Calculated properties

At the transition-state theory with Eckart tunneling on r²SCAN-D4//ωB97X-D3(BJ) level, vapor-phase ligand exchange between MoO₂Br₂ and SiH₃N(CH₃)₂ giving MoO₂(N(CH₃)₂)Br and SiH₃Br (remark: not checked against measurements) shows a base-10 logarithm of the limiting high-pressure rate constant k∞ in cm³ molecule⁻¹ s⁻¹ at 100 °C of -20.6, a base-10 logarithm of the limiting high-pressure rate constant k∞ in cm³ molecule⁻¹ s⁻¹ at 200 °C of -19.7, a base-10 logarithm of the limiting high-pressure rate constant k∞ in cm³ molecule⁻¹ s⁻¹ at 300 °C of -19.0 and a base-10 logarithm of the limiting high-pressure rate constant k∞ in cm³ molecule⁻¹ s⁻¹ at 400 °C of -18.5. At the transition-state theory with Eckart tunneling on ωB97M-V//ωB97X-D3(BJ) level, the gas-phase reaction MoO2Br2 + cyclo[OSiH2OSiH2] → MoO2(OSiH2OSiH2Br)Br (second reactant: a molecular model of a siloxane ring of two Si; surface modeled: silica) (remark: not checked against measurements; overstated, as the saddle lies below the reactants) shows a base-10 logarithm of the limiting high-pressure rate constant k∞ in cm³ molecule⁻¹ s⁻¹ at 100 °C of -14.5, a base-10 logarithm of the limiting high-pressure rate constant k∞ in cm³ molecule⁻¹ s⁻¹ at 200 °C of -14.6, a base-10 logarithm of the limiting high-pressure rate constant k∞ in cm³ molecule⁻¹ s⁻¹ at 300 °C of -14.6 and a base-10 logarithm of the limiting high-pressure rate constant k∞ in cm³ molecule⁻¹ s⁻¹ at 400 °C of -14.6. According to transition-state theory with Eckart tunneling on ωB97M-V//ωB97X-D3(BJ), the gas-phase silylation reaction SiHCl₃ + SiH₂Cl₂ → SiHCl₂SiHCl₂ + HCl (remark: not checked against measurements) has a base-10 logarithm of the limiting high-pressure rate constant k∞ in cm³ molecule⁻¹ s⁻¹ at 100 °C of -51.7, a base-10 logarithm of the limiting high-pressure rate constant k∞ in cm³ molecule⁻¹ s⁻¹ at 200 °C of -43.8, a base-10 logarithm of the limiting high-pressure rate constant k∞ in cm³ molecule⁻¹ s⁻¹ at 300 °C of -38.6 and a base-10 logarithm of the limiting high-pressure rate constant k∞ in cm³ molecule⁻¹ s⁻¹ at 400 °C of -34.9. At the transition-state theory with Eckart tunneling on PW6B95-D3(BJ)//ωB97X-D3(BJ) level, the gas-phase oxidative addition Ru(CH2CHCHCH2)(CO)2 + HCl → RuH(CH2CHCHCH2)Cl(CO)2 (remark: the same calculation in ωB97M-V missed its lab check on rates; part of the path wasn't followed, so the barrier may be higher; overstated, as the saddle lies below the reactants; may be far slower at low pressure) shows a base-10 logarithm of the limiting high-pressure rate constant k∞ in cm³ molecule⁻¹ s⁻¹ at 100 °C of -11.9, a base-10 logarithm of the limiting high-pressure rate constant k∞ in cm³ molecule⁻¹ s⁻¹ at 200 °C of -12.2, a base-10 logarithm of the limiting high-pressure rate constant k∞ in cm³ molecule⁻¹ s⁻¹ at 300 °C of -12.4 and a base-10 logarithm of the limiting high-pressure rate constant k∞ in cm³ molecule⁻¹ s⁻¹ at 400 °C of -12.5. According to transition-state theory with Eckart tunneling on r²SCAN-D4//ωB97X-D3(BJ), the gas-phase oxidative insertion of Ru(tmm)(CO)₂ into Si₂H₆ to form Ru(SiH₃)₂(tmm)(CO)₂ (tmm: trimethylenemethane) (remark: the same calculation in ωB97M-V missed its lab check on rates; overstated, as the saddle lies below the reactants; may be far slower at low pressure) has a base-10 logarithm of the limiting high-pressure rate constant k∞ in cm³ molecule⁻¹ s⁻¹ at 100 °C of -11.9, a base-10 logarithm of the limiting high-pressure rate constant k∞ in cm³ molecule⁻¹ s⁻¹ at 200 °C of -12.5, a base-10 logarithm of the limiting high-pressure rate constant k∞ in cm³ molecule⁻¹ s⁻¹ at 300 °C of -12.9 and a base-10 logarithm of the limiting high-pressure rate constant k∞ in cm³ molecule⁻¹ s⁻¹ at 400 °C of -13.1. According to transition-state theory with Eckart tunneling on r²SCAN-D4//ωB97X-D3(BJ), AlH(CH₃)₂ + NH₂ → AlH(CH₂)(CH₃) + NH₃ (abstraction, gas phase) (remark: overstated, as the saddle lies below the reactants) has a base-10 logarithm of the limiting high-pressure rate constant k∞ in cm³ molecule⁻¹ s⁻¹ at 100 °C of -9.2, a base-10 logarithm of the limiting high-pressure rate constant k∞ in cm³ molecule⁻¹ s⁻¹ at 200 °C of -9.2, a base-10 logarithm of the limiting high-pressure rate constant k∞ in cm³ molecule⁻¹ s⁻¹ at 300 °C of -9.3 and a base-10 logarithm of the limiting high-pressure rate constant k∞ in cm³ molecule⁻¹ s⁻¹ at 400 °C of -9.6. At the transition-state theory with Eckart tunneling on r²SCAN-D4//ωB97X-D3(BJ) level, the gas-phase formation of Al(NH₂NH)(CH₃)₂ and CH₄ from Al(CH₃)₃ and N₂H₄ by protonolysis (remark: the same calculation in ωB97M-V missed its lab check on rates) shows a base-10 logarithm of the limiting high-pressure rate constant k∞ in cm³ molecule⁻¹ s⁻¹ at 100 °C of -14.0, a base-10 logarithm of the limiting high-pressure rate constant k∞ in cm³ molecule⁻¹ s⁻¹ at 200 °C of -13.9, a base-10 logarithm of the limiting high-pressure rate constant k∞ in cm³ molecule⁻¹ s⁻¹ at 300 °C of -13.8 and a base-10 logarithm of the limiting high-pressure rate constant k∞ in cm³ molecule⁻¹ s⁻¹ at 400 °C of -13.7. According to transition-state theory with Eckart tunneling on ωB97M-V//ωB97X-D3(BJ), the gas-phase reaction Ru(cyclo[CHCHCHCHN])(EtCp) + Si(OH)(NH2)3 → Ru(cyclo[CHCHCHCHN])(OSi(NH2)3) + EtCpH (second reactant: a molecular model of a silanol on nitride; surface modeled: silicon nitride; EtCpH: 1-ethylcyclopentadiene) (remark: not checked against measurements; another of the model's groups binds in the highest saddle, which may lie too low; part of the path wasn't followed, so the barrier may be higher) has a base-10 logarithm of the limiting high-pressure rate constant k∞ in cm³ molecule⁻¹ s⁻¹ at 100 °C of -40.8, a base-10 logarithm of the limiting high-pressure rate constant k∞ in cm³ molecule⁻¹ s⁻¹ at 200 °C of -35.8, a base-10 logarithm of the limiting high-pressure rate constant k∞ in cm³ molecule⁻¹ s⁻¹ at 300 °C of -32.5 and a base-10 logarithm of the limiting high-pressure rate constant k∞ in cm³ molecule⁻¹ s⁻¹ at 400 °C of -30.2. According to transition-state theory with Eckart tunneling on PBE0-D3(BJ)//ωB97X-D3(BJ), the gas-phase metathesis of NbI₅ with SiH₃N(CH₃)₂ to form Nb(N(CH₃)₂)I4 and SiH₃I (remark: not checked against measurements) has a base-10 logarithm of the limiting high-pressure rate constant k∞ in cm³ molecule⁻¹ s⁻¹ at 100 °C of -23.1, a base-10 logarithm of the limiting high-pressure rate constant k∞ in cm³ molecule⁻¹ s⁻¹ at 200 °C of -21.7, a base-10 logarithm of the limiting high-pressure rate constant k∞ in cm³ molecule⁻¹ s⁻¹ at 300 °C of -20.8 and a base-10 logarithm of the limiting high-pressure rate constant k∞ in cm³ molecule⁻¹ s⁻¹ at 400 °C of -20.2. At the transition-state theory with Eckart tunneling on ωB97M-V//ωB97X-D3(BJ) (ωB97X-V for some structures) level, the gas-phase oxidative addition Ru(cymene) + H2O → RuH(cymene)(OH) (cymene: p-cymene) (remark: this method missed its lab check on rates; needs a change of spin, so may be far slower; may be far slower at low pressure) shows a log₁₀ k∞ at 100 °C (triplet PES, k∞ in cm³ molec⁻¹ s⁻¹) of -18.9, a log₁₀ k∞ at 200 °C (triplet PES, k∞ in cm³ molec⁻¹ s⁻¹) of -17.8, a log₁₀ k∞ at 300 °C (triplet PES, k∞ in cm³ molec⁻¹ s⁻¹) of -17.0 and a log₁₀ k∞ at 400 °C (triplet PES, k∞ in cm³ molec⁻¹ s⁻¹) of -16.5. At the transition-state theory with Eckart tunneling on ωB97M-V//ωB97X-D3(BJ) level, the gas-phase ligand exchange Ir(MeCp)(chd) + AlCl3 → Ir(chd)Cl + Al(MeCp)Cl2 (chd: 1,3-cyclohexadiene) (remark: not checked against measurements; in ωB97M-V at 300 °C it's limited by the products' separation, so only an upper bound) shows a base-10 logarithm of the limiting high-pressure rate constant k∞ in cm³ molecule⁻¹ s⁻¹ at 100 °C of -30.1, a base-10 logarithm of the limiting high-pressure rate constant k∞ in cm³ molecule⁻¹ s⁻¹ at 200 °C of -25.4, a base-10 logarithm of the limiting high-pressure rate constant k∞ in cm³ molecule⁻¹ s⁻¹ at 300 °C of -22.4 and a base-10 logarithm of the limiting high-pressure rate constant k∞ in cm³ molecule⁻¹ s⁻¹ at 400 °C of -20.2. According to transition-state theory with Eckart tunneling on PBE0-D3(BJ)//ωB97X-D3(BJ), the gas-phase silylation reaction Ni(CH₂CHCH₂)₂ + Si₂H₆ → Ni(CH₂CHCH₂)(SiH₃) + SiH₃CH₂CHCH₂ (remark: not checked against measurements; overstated, as the saddle lies below the reactants) has a base-10 logarithm of the limiting high-pressure rate constant k∞ in cm³ molecule⁻¹ s⁻¹ at 100 °C of -21.4, a base-10 logarithm of the limiting high-pressure rate constant k∞ in cm³ molecule⁻¹ s⁻¹ at 200 °C of -18.3, a base-10 logarithm of the limiting high-pressure rate constant k∞ in cm³ molecule⁻¹ s⁻¹ at 300 °C of -16.7 and a base-10 logarithm of the limiting high-pressure rate constant k∞ in cm³ molecule⁻¹ s⁻¹ at 400 °C of -16.2. According to transition-state theory with Eckart tunneling on ωB97M-V//ωB97X-D3(BJ), SiH₂Cl₂ + SiCl₂ → SiH₂ClSiCl₃ (insertion, gas phase) (remark: this method missed its lab check on rates; may be far slower at low pressure) has a base-10 logarithm of the limiting high-pressure rate constant k∞ in cm³ molecule⁻¹ s⁻¹ at 100 °C of -21.9, a base-10 logarithm of the limiting high-pressure rate constant k∞ in cm³ molecule⁻¹ s⁻¹ at 200 °C of -20.4, a base-10 logarithm of the limiting high-pressure rate constant k∞ in cm³ molecule⁻¹ s⁻¹ at 300 °C of -19.3 and a base-10 logarithm of the limiting high-pressure rate constant k∞ in cm³ molecule⁻¹ s⁻¹ at 400 °C of -18.6. At the transition-state theory with Eckart tunneling on ωB97M-V//ωB97X-D3(BJ) level, the gas-phase formation of WO(CH₃O)F₃ and HF from WOF₄ and CH₃OH by protonolysis (remark: this method missed its lab check on rates) shows a base-10 logarithm of the limiting high-pressure rate constant k∞ in cm³ molecule⁻¹ s⁻¹ at 100 °C of -14.2, a base-10 logarithm of the limiting high-pressure rate constant k∞ in cm³ molecule⁻¹ s⁻¹ at 200 °C of -14.2, a base-10 logarithm of the limiting high-pressure rate constant k∞ in cm³ molecule⁻¹ s⁻¹ at 300 °C of -14.1 and a base-10 logarithm of the limiting high-pressure rate constant k∞ in cm³ molecule⁻¹ s⁻¹ at 400 °C of -14.0. According to transition-state theory with Eckart tunneling on PW6B95-D3(BJ)//ωB97X-D3(BJ), the gas-phase oxidative addition Rh(C2H4)(acac) + Si2H6 → Rh(C2H4)(SiH3)2(acac) (acac: acetylacetonate) (remark: the same calculation in ωB97M-V missed its lab check on rates; in ωB97M-V at 300 °C it's limited by collisions, so only an upper bound; overstated, as the saddle lies below the reactants; may be far slower at low pressure) has a base-10 logarithm of the limiting high-pressure rate constant k∞ in cm³ molecule⁻¹ s⁻¹ at 100 °C of -9.5, a base-10 logarithm of the limiting high-pressure rate constant k∞ in cm³ molecule⁻¹ s⁻¹ at 200 °C of -9.4, a base-10 logarithm of the limiting high-pressure rate constant k∞ in cm³ molecule⁻¹ s⁻¹ at 300 °C of -9.4 and a base-10 logarithm of the limiting high-pressure rate constant k∞ in cm³ molecule⁻¹ s⁻¹ at 400 °C of -9.4. At the transition-state theory with Eckart tunneling on PW6B95-D3(BJ)//ωB97X-D3(BJ) level, H + RhCl₃ → HCl + RhCl₂ (abstraction, gas phase) (remark: not checked against measurements; in ωB97M-V at 300 °C it's limited by collisions, so only an upper bound; a ground state's spin is unsure; needs a change of spin, so may be far slower; overstated, as the saddle lies below the reactants) shows a base-10 logarithm of the bimolecular rate constant (cm³ molecule⁻¹ s⁻¹) on the doublet potential energy surface at 100 °C in the high-pressure limit of -8.7, a base-10 logarithm of the bimolecular rate constant (cm³ molecule⁻¹ s⁻¹) on the doublet potential energy surface at 200 °C in the high-pressure limit of -8.6, a base-10 logarithm of the bimolecular rate constant (cm³ molecule⁻¹ s⁻¹) on the doublet potential energy surface at 300 °C in the high-pressure limit of -8.6 and a base-10 logarithm of the bimolecular rate constant (cm³ molecule⁻¹ s⁻¹) on the doublet potential energy surface at 400 °C in the high-pressure limit of -8.5. At the transition-state theory with Eckart tunneling on PW6B95-D3(BJ)//ωB97X-D3(BJ) level, the gas-phase silylation AlH(CH3)2 + Si2Cl6 → AlH(SiCl3)(CH3) + SiCl3CH3 (remark: not checked against measurements) shows a base-10 logarithm of the limiting high-pressure rate constant k∞ in cm³ molecule⁻¹ s⁻¹ at 100 °C of -27.5, a base-10 logarithm of the limiting high-pressure rate constant k∞ in cm³ molecule⁻¹ s⁻¹ at 200 °C of -25.0, a base-10 logarithm of the limiting high-pressure rate constant k∞ in cm³ molecule⁻¹ s⁻¹ at 300 °C of -23.3 and a base-10 logarithm of the limiting high-pressure rate constant k∞ in cm³ molecule⁻¹ s⁻¹ at 400 °C of -22.1. At the transition-state theory with Eckart tunneling on PBE0-D3(BJ)//ωB97X-D3(BJ) level, the formation of Rh(SiH₃)₂Cl(CO)₂ from RhCl(CO)₂ and Si₂H₆ by gas-phase oxidative addition (remark: the same calculation in ωB97M-V missed its lab check on rates; in ωB97M-V at 300 °C it's limited by collisions, so only an upper bound; overstated, as the saddle lies below the reactants; may be far slower at low pressure) shows a base-10 logarithm of the limiting high-pressure rate constant k∞ in cm³ molecule⁻¹ s⁻¹ at 100 °C of -9.5, a base-10 logarithm of the limiting high-pressure rate constant k∞ in cm³ molecule⁻¹ s⁻¹ at 200 °C of -9.4, a base-10 logarithm of the limiting high-pressure rate constant k∞ in cm³ molecule⁻¹ s⁻¹ at 300 °C of -9.4 and a base-10 logarithm of the limiting high-pressure rate constant k∞ in cm³ molecule⁻¹ s⁻¹ at 400 °C of -9.5. At the transition-state theory with Eckart tunneling on ωB97M-V//ωB97X-D3(BJ) level, the gas-phase oxidative addition Ru(cod)(CO)2 + H2 → RuH2(cod)(CO)2 (cod: 1,5-cyclooctadiene) (remark: this method missed its lab check on rates; in ωB97M-V at 300 °C it's limited by collisions, so only an upper bound; overstated, as the saddle lies below the reactants; may be far slower at low pressure) shows a base-10 logarithm of the limiting high-pressure rate constant k∞ in cm³ molecule⁻¹ s⁻¹ at 100 °C of -8.8, a base-10 logarithm of the limiting high-pressure rate constant k∞ in cm³ molecule⁻¹ s⁻¹ at 200 °C of -8.8, a base-10 logarithm of the limiting high-pressure rate constant k∞ in cm³ molecule⁻¹ s⁻¹ at 300 °C of -8.7 and a base-10 logarithm of the limiting high-pressure rate constant k∞ in cm³ molecule⁻¹ s⁻¹ at 400 °C of -8.7. At the transition-state theory with Eckart tunneling on PW6B95-D3(BJ)//ωB97X-D3(BJ) level, the gas-phase protolysis SiH2Cl2 + HCOOH → SiHCl2OCHO + H2 (remark: the same calculation in ωB97M-V missed its lab check on rates) shows a base-10 logarithm of the limiting high-pressure rate constant k∞ in cm³ molecule⁻¹ s⁻¹ at 100 °C of -27.0, a base-10 logarithm of the limiting high-pressure rate constant k∞ in cm³ molecule⁻¹ s⁻¹ at 200 °C of -24.5, a base-10 logarithm of the limiting high-pressure rate constant k∞ in cm³ molecule⁻¹ s⁻¹ at 300 °C of -22.8 and a base-10 logarithm of the limiting high-pressure rate constant k∞ in cm³ molecule⁻¹ s⁻¹ at 400 °C of -21.6. According to transition-state theory with Eckart tunneling on PBE0-D3(BJ)//ωB97X-D3(BJ), the gas-phase addition reaction of MoOCl₄ with NH₃ giving Mo(NH₂)(OH)Cl₄ (remark: not checked against measurements; may be far slower at low pressure) has a base-10 logarithm of the limiting high-pressure rate constant k∞ in cm³ molecule⁻¹ s⁻¹ at 100 °C of -33.1, a base-10 logarithm of the limiting high-pressure rate constant k∞ in cm³ molecule⁻¹ s⁻¹ at 200 °C of -29.0, a base-10 logarithm of the limiting high-pressure rate constant k∞ in cm³ molecule⁻¹ s⁻¹ at 300 °C of -26.2 and a base-10 logarithm of the limiting high-pressure rate constant k∞ in cm³ molecule⁻¹ s⁻¹ at 400 °C of -24.3. According to transition-state theory with Eckart tunneling on r²SCAN-D4//ωB97X-D3(BJ), the gas-phase reaction Si(CH3)3(N(CH3)2) + Si(OH)(CH3)(OSiH3)2 → Si(CH3)(OSiH3)2(OSi(CH3)3) + HN(CH3)2 (second reactant: a molecular model of a silanol beside a methyl; surface modeled: a low-k organosilicate) (remark: not checked against measurements; part of the path wasn't followed, so the barrier may be higher) has a base-10 logarithm of the limiting high-pressure rate constant k∞ in cm³ molecule⁻¹ s⁻¹ at 100 °C of -21.7, a base-10 logarithm of the limiting high-pressure rate constant k∞ in cm³ molecule⁻¹ s⁻¹ at 200 °C of -20.9, a base-10 logarithm of the limiting high-pressure rate constant k∞ in cm³ molecule⁻¹ s⁻¹ at 300 °C of -20.3 and a base-10 logarithm of the limiting high-pressure rate constant k∞ in cm³ molecule⁻¹ s⁻¹ at 400 °C of -19.9. According to transition-state theory with Eckart tunneling on PBE0-D3(BJ)//ωB97X-D3(BJ), the gas-phase addition reaction of MoO₂F₂ with HI giving MoO(OH)F₂I (remark: not checked against measurements; may be far slower at low pressure) has a base-10 logarithm of the limiting high-pressure rate constant k∞ in cm³ molecule⁻¹ s⁻¹ at 100 °C of -19.6, a base-10 logarithm of the limiting high-pressure rate constant k∞ in cm³ molecule⁻¹ s⁻¹ at 200 °C of -18.3, a base-10 logarithm of the limiting high-pressure rate constant k∞ in cm³ molecule⁻¹ s⁻¹ at 300 °C of -17.4 and a base-10 logarithm of the limiting high-pressure rate constant k∞ in cm³ molecule⁻¹ s⁻¹ at 400 °C of -16.8. At the transition-state theory with Eckart tunneling on ωB97M-V//ωB97X-D3(BJ) level, the gas-phase reaction Si(CH3)3(NHSi(CH3)3) + Si(NH2)4 → Si(CH3)3(NHSi(NH2)3) + Si(CH3)3(NH2) (second reactant: a molecular model of an amino group; surface modeled: silicon nitride) (remark: not checked against measurements) shows a base-10 logarithm of the limiting high-pressure rate constant k∞ in cm³ molecule⁻¹ s⁻¹ at 100 °C of -39.1, a base-10 logarithm of the limiting high-pressure rate constant k∞ in cm³ molecule⁻¹ s⁻¹ at 200 °C of -34.3, a base-10 logarithm of the limiting high-pressure rate constant k∞ in cm³ molecule⁻¹ s⁻¹ at 300 °C of -31.2 and a base-10 logarithm of the limiting high-pressure rate constant k∞ in cm³ molecule⁻¹ s⁻¹ at 400 °C of -29.0.